crystal & symmetry & case & functional & remark & ionization energy [eV] \\
\hline
Tl2ZnSiTe4 & I-42m & (100) surface, 12.5 Å film & vdW-DF2 & - & 5.63 \\
InAlS$_{3}$ & C2/m & sheet, 1-layer-thick film & r2SCAN+D3(BJ)-ATM & - & 7.21 \\
Ba$_{2}$Bi$_{2}$S$_{5}$ & C2/m & (100) face, 11.8 Å thick film & r2SCAN meta-GGA & - & 3.92 \\
LaH$_{2}$Cl & - & neutral chlorine vacancy in a sheet, 72-site supercell & vdW-DF2 & doubtful & 4.58 \\
trigonal CeH2P2O6 & P-3m1 & two-dimensional (2D) nanosheet, thickness 1 layer & HSE06+D3 & - & 7.81 \\
Ag$_{2}$TlAsS$_{4}$ & I222 & (010) face, 16.9 Å thick film & DFT (PBEsol) & doubtful: the cells may differ in a second way, such as a distortion that only some of them made, so their differences needn't come from the stated change & 5.18 \\
ZrS$_{2}$Br$_{2}$ & - & chlorine-for-bromine substitution in a sheet, doped with 25% chlorine & DFT-LDA & doubtful: the result may have an error that comes from the set-up or the analysis & 6.36 \\
GaAl$_{2}$N$_{3}$ & C2/m & (100) face, 6.2 Å thick film & r2SCAN meta-GGA & - & 4.79 \\
In$_{3}$SeF$_{7}$ & P3m1 & sheet, 1-layer-thick film & HISS & doubtful & 8.77 \\
K3Na3Bi2 & P3m1 & (11-20) surface, 8.4 Å film & r2SCAN meta-GGA & - & 2.71 \\
CdGaAsS & R3m & (11$\bar{2}$0) face, 16.2 Å thick film & DFT-LDA & - & 5.53 \\
Rh2WO6 & P42/mnm & (001) surface, 13.5 Å film & HSE06 hybrid DFT & doubtful: this k-mesh is coarse for a metal & 4.36 \\
ordered BiSbS$_{1.5}$Se$_{1.5}$ & - & neutral sulfur-on-bismuth antisite defect (3-fold site) in a sheet, 30-site supercell & HSE06 hybrid DFT & doubtful & 6.08 \\
ordered In$_{0.6}$Al$_{0.4}$P$_{0.2}$Sb$_{0.8}$ & R3m & (11$\bar{2}$0) face, 4.4 Å thick film & HSE12s & - & 5.50 \\
ordered ZnSn$_{0.5}$Si$_{0.5}$As$_{2}$ & I$\bar{4}$2m & (100) face, 11.4 Å thick film & DFT (PBEsol) & - & 5.16 \\
UCrO$_{4}$ & P2$_{1}$/c & (001) face, 10.7 Å thick film & PBEsol+SOC & - & 3.51 \\
KTlSe$_{3}$ & Cmc2$_{1}$ & (110) face, 12.0 Å thick film & HSE06 hybrid DFT & - & 5.09 \\
ScAgTe$_{2}$ & P$\bar{4}$2$_{1}$m & (100) face, 13.4 Å thick film & DFT (PBEsol) & - & 5.22 \\
ordered Ga$_{0.75}$Al$_{0.25}$P$_{0.5}$Sb$_{0.5}$ & P3m1 & (11$\bar{2}$0) face, 8.2 Å thick film & HSE06 hybrid DFT & - & 5.39 \\
ZrSn$_{4}$S$_{10}$ & - & sheet & HISS & - & 7.75 \\
BiSF & P3m1 & sheet, 2-layer & HSE12 & doubtful & 7.78 \\
Be$_{2}$CdSe$_{3}$ & Fdd2 & (010) face, 11.6 Å thick film & PBEsol+D3 & - & 5.72 \\
ZnSbI & Cmcm & sheet, 2-layer & r2SCAN+rVV10 & - & 4.97 \\
Ge5Si & P-62m & (10-10) surface, 11.9 Å film, hydrogen-capped & r2SCAN meta-GGA & - & 4.51 \\